Calculated properties

compound  symmetry  method  calculated E_gap [eV]  measured
La2Mg3Ni2In  Cm, #8  DFT-r2SCAN  0.00  -
Zr2ON2  P1, #1  DFT-r2SCAN  1.96  -
Ba4Pu3MoO12  P-1, #2  r²SCAN+U  1.36  -
KPb2LaCl8  Pmmm, #47  r²SCAN+rVV10  3.74  -
NaVO2F2  P21  DFT-HSE06  3.86  -
Y4Bi2SbSe  P2/m, #10  r²SCAN+rVV10  0.00  -
Li4GeO4  Cmcm  GW (G0W0 from r²SCAN)  7.69  -
C7H8O4  P21/c  DFT-HSE06  6.27  -
LaAg4Zn  F-43m, #216  DFT-r2SCAN  0.00  -
Ba2AgAs3  Fmmm, #69  DFT-HSE06  0.00  -
Sr2SnVO6  P2_1/c, #14  r²SCAN+U  1.11  -
La3BiSn4O14  R-3m, #166  DFT-HSE06  4.54  -
Ce2InS5  Pbam  DFT-HSE06  0.50  -
CuCoFeF6  P4_2nm, #102  r²SCAN+U  0.30  -
Sc2Ir6C  Fm-3m, #225  DFT-r2SCAN  0.00  -
CsYSiS4  P2_1, #4  DFT-HSE06  3.91  CsYSiS4 (orthorhombic): band gap = 3.8 eV
CuIn2PSe2  I-4m2, #119  DFT-HSE06  0.82  -
V2OF5  Pc, #7  DFT-HSE06  2.66  -
Co2NiPt  P4/mmm, #123  DFT-HSE06  0.00  -
K6Te2Se  Immm, #71  r²SCAN+rVV10  2.46  -
YMo16O44  P1, #1  DFT-HSE06  0.89  -
Li2Nb3Cl9  C2/m, #12  DFT-r2SCAN  1.17  -
Au3InGaSn  P2_1/m, #11  DFT-r2SCAN  0.00  -
Co2PdPtSi2  P4mm, #99  DFT-HSE06  0.00  -
C14H8Cu2N6O  C2/c, #15  DFT-HSE06  1.85  -
Mg3(SO4)2(OH)2  P4_32_12, #96  DFT-HSE06  7.77  -
TaP2O7  P2_1, #4  DFT-HSE06  1.74  -
RhSF  P2_1/c, #14  DFT-HSE06  1.59  -
BaLaAgTe2S  Cmcm, #63  r²SCAN+rVV10  1.32  -
NH4GaBP2O8(OH)  P2_1/c, #14  DFT-r2SCAN  5.71  -
Rb2KNpSe4  P2/m, #10  DFT-HSE06  0.81  -
Nb12RuAl3  Pmmm, #47  DFT-r2SCAN  0.00  -